Simulation summary

According to MACE-MPA-0 (machine-learned potential), orthorhombic La3SiN (Cmcm, #63) (remark: doubtful: it relaxed to a cell whose proportions differ from the given one's by over 8%) has a lowest zone-centre optic mode frequency (negative when imaginary) of 46.44 cm-1.
At the hybrid DFT (HSE06) level, tetragonal LaRuPb (P4/nmm, #129) shows a lowest zone-centre optic mode frequency (negative when imaginary) of 65.19 cm-1.
At the DFT (PBEsol) level, MnRh3Al2 (P4/mmm) (remark: not the ground state) shows a lowest zone-centre optic mode frequency (negative when imaginary) of 115.1 cm-1.
At the DFT (PBEsol) level, Ba2SeH2 (I4/mmm) shows a lowest zone-centre optic mode frequency (negative when imaginary) of 74.22 cm-1, an average electronic part of the relative permittivity of 5.452, a static refractive index n(0) averaged over directions of 2.335 and a ne − no of 0.001.
At the PET-MAD-S 1.6 (machine-learned potential) level, tetragonal LaWO4 (I4_1/a, #88) shows a lowest zone-centre optic mode frequency (negative when imaginary) of 72.59 cm-1.
According to DFT (PBEsol), hexagonal V4AuAlSi2 (P-6m2, #187) has a lowest zone-centre optic mode frequency (negative when imaginary) of 92.28 cm-1.
According to DFT (r2SCAN), hexagonal MnWP2 (P6_3/mmc, #194) (remark: doubtful) has a lowest zone-centre optic mode frequency (negative when imaginary) of 96.50 cm-1.
According to SevenNet-l3i5 (machine-learned potential), tetragonal CeCoNiP2 (P4/nmm, #129) has a lowest zone-centre optic mode frequency (negative when imaginary) of 66.78 cm-1.
According to MACE-MPA-0 (machine-learned potential), monoclinic Pb2Ag2Bi2Se3S3 (Pm, #6) has a lowest zone-centre optic mode frequency (negative when imaginary) of 19.91 cm-1.
At the PET-OMAD-S (machine-learned potential) level, tetragonal Mg3Lu4Ga (P4/mmm, #123) shows a lowest zone-centre optic mode frequency (negative when imaginary) of 48.67 cm-1.
According to PET-OMat-S (machine-learned potential), orthorhombic PtPd3Ni2Si3 (Amm2, #38) has a lowest zone-centre optic mode frequency (negative when imaginary) of 87.16 cm-1.
At the PET-OMat-S (machine-learned potential) level, trigonal Fe3CoPdIr (P3m1, #156) shows a lowest zone-centre optic mode frequency (negative when imaginary) of 100.4 cm-1.
At the r²SCAN+D3(BJ) level, sudovikovite (PtSe2) (under biaxial strain of +1.5% in the (0001) plane) shows a lowest zone-centre optic mode frequency (negative when imaginary) of 171.2 cm-1.
According to PET-MAD-S 1.6+D3(BJ) (machine-learned potential), MgZn3S3Te (P3m1) has a lowest zone-centre optic mode frequency (negative when imaginary) of 24.20 cm-1.
At the r²SCAN+D3(BJ) level, monoclinic C10H6O6 (C2/c, #15) (at a pressure of 3 GPa) shows a lowest zone-centre optic mode frequency (negative when imaginary) of 75.71 cm-1.
At the DFT (PBEsol) level, orthorhombic CaScAgTe3 (Cmcm, #63) shows a lowest zone-centre optic mode frequency (negative when imaginary) of 37.50 cm-1.
According to PET-OMat-S (machine-learned potential), LiNaBi2Se4 (P2/m) has a lowest zone-centre optic mode frequency (negative when imaginary) of -35.90 cm-1.
At the MACE-MPA-0 (machine-learned potential) level, VMoFe (P4/nmm) shows a lowest zone-centre optic mode frequency (negative when imaginary) of 116.8 cm-1.
According to MACE-MPA-0 (machine-learned potential), Ba2PtNi3 (R-3m) has a lowest zone-centre optic mode frequency (negative when imaginary) of 45.51 cm-1.
At the PET-OMat-S (machine-learned potential) level, trigonal SrPd2O6 (P-31m, #162) shows a lowest zone-centre optic mode frequency (negative when imaginary) of 110.6 cm-1.
According to HSE06+D3(BJ), monoclinic C4H3BrN2 (P2_1/c, #14) (at a pressure of 2 GPa) has a lowest zone-centre optic mode frequency (negative when imaginary) of 29.78 cm-1.
According to MACE-MPA-0 (machine-learned potential), KLi3S2 (R-3m) has a lowest zone-centre optic mode frequency (negative when imaginary) of 50.58 cm-1.
At the MACE-MPA-0 (machine-learned potential) level, Y2SiMoO8 (I-4) shows a lowest zone-centre optic mode frequency (negative when imaginary) of 70.95 cm-1.
According to SevenNet-0 (machine-learned potential), tetragonal Y2Ni4AlGe3 (P-4m2, #115) has a lowest zone-centre optic mode frequency (negative when imaginary) of 63.71 cm-1.
At the PET-OMAD-S (machine-learned potential) level, tetragonal La2Pd3CuSi4 (P-4m2, #115) shows a lowest zone-centre optic mode frequency (negative when imaginary) of 70.28 cm-1.
At the DFT (PBEsol) level, orthorhombic PuCoC2 (Amm2, #38) (under biaxial strain of +0.75% in the (001) plane) shows a lowest zone-centre optic mode frequency (negative when imaginary) of 167.8 cm-1.
At the DFT (PBEsol) level, monoclinic NbZrW2C4 (P2/m, #10) shows a lowest zone-centre optic mode frequency (negative when imaginary) of -77.08 cm-1.
According to SevenNet-0 (machine-learned potential), rhombohedral Ag6TeO6 (R-3, #148) (remark: doubtful: it relaxed to a cell whose proportions differ from the given one's by over 8%) has a lowest zone-centre optic mode frequency (negative when imaginary) of 38.25 cm-1.
According to DFT (LDA), tetragonal HfZrCoSi2 (I-4m2, #119) has a lowest zone-centre optic mode frequency (negative when imaginary) of 78.89 cm-1.
According to DFT (PBEsol), tetragonal MgCdHg2Te4 (I-42m, #121) has a lowest zone-centre optic mode frequency (negative when imaginary) of 23.82 cm-1.
According to SevenNet-l3i5 (machine-learned potential), tetragonal FePt6Hg (P4/mmm, #123) has a lowest zone-centre optic mode frequency (negative when imaginary) of 68.89 cm-1.
At the DFT (r2SCAN) level, orthorhombic Gd9ZnGa2 (Cmmm, #65) shows a lowest zone-centre optic mode frequency (negative when imaginary) of 47.10 cm-1.